Simulation summary

r²SCAN run on ScHfN [P3m1] finished: ρλ along the worst axis = 33.0 ×10⁻¹⁶ Ω m², spin polarization P of the electric current = 45 %
r²SCAN run on ScMgNb [No. 129] finished: ρλ along the worst axis = 37.0 ×10⁻¹⁶ Ω m²
r²SCAN run on Pd3Ag4Au4 [Immm] finished: ρλ along the worst axis = 14.7 ×10⁻¹⁶ Ω m²
r²SCAN run on Ba2Ca3Au4 [No. 14] finished: ρλ along the worst axis = 37.6 ×10⁻¹⁶ Ω m²
r2SCAN+rVV10 run on Ag2AsTeS4 [P1] finished: ρλ along the worst axis = 428 ×10⁻¹⁶ Ω m²
r2SCAN+rVV10 run on K3Tl2S4 [No. 15] finished: ρλ along the worst axis = 296 ×10⁻¹⁶ Ω m²
r²SCAN run on La3Zn4Ga4 [Immm] finished: ρλ along the worst axis = 44.4 ×10⁻¹⁶ Ω m²
r²SCAN run on Ho3Pt [No. 62] finished: ρλ along the worst axis = 34.8 ×10⁻¹⁶ Ω m², spin polarization P of the electric current = 0.0 %